Calculated properties

DD-RSH-CAM gives ordered Ga₀.₇₅Al₀.₂₅P [Amm2, #38] (on the lattice of Ga3AlAs4) a calculated E_gap of 1.97 eV.
HSE06 gives SrCa₃Ru₄P₄ [I4mm, #107] a calculated E_gap of 0.00 eV.
HSE12s gives FeRhCoSi [F4̄3m, #216] (+1% uniaxial strain along [001]) a calculated E_gap of 0.00 eV.
HSE06 predicts that WVPd4 [P4/mmm] has a calculated E_gap of 0.00 eV.
HSE06 gives CdPt₅As [P4/mmm, #123] a calculated E_gap of 0.00 eV.
HSE12s+SOC predicts that RuCu₃Al₄ [Cmmm, #65] has a calculated E_gap of 0.00 eV.
LDA gives Ba₄PI₄Br [C2/m, #12] a calculated E_gap of 1.82 eV.
PBEsol predicts that HfRePtSe₆ [P3m1, #156] has a calculated E_gap of 0.00 eV.
HSE06 predicts that Ag₅Cu [P4/mmm, #123] has a calculated E_gap of 0.00 eV.
HSE12s predicts that RbLiZn3O4 [Cm] has a calculated E_gap of 3.75 eV.
HSE06 predicts that MgCu2SiOTe3 [Cm] has a calculated E_gap of 0.75 eV.
M06-SX gives SnZr3STe7 [P3m1] (-3.6% biaxial strain in the (0001) plane) a calculated E_gap of 0.00 eV.
HSE06 predicts that BaGa2Te4 [P4/nbm] has a calculated E_gap of 1.27 eV.
HSE06+D3(BJ) predicts that Au₂Ga₂Se₃Te [R3m, #160] (on the lattice of Tl2Ga2Se3Te) has a calculated E_gap of 0.00 eV.
DSH gives Cs₃AuBr₂ [I4/mmm, #139] a calculated E_gap of 4.52 eV.
HSE06 predicts that Hf₂V₄CN₅ [P3m1, #156] (on the lattice of Hf2Ti4CN5) has a calculated E_gap of 0.00 eV.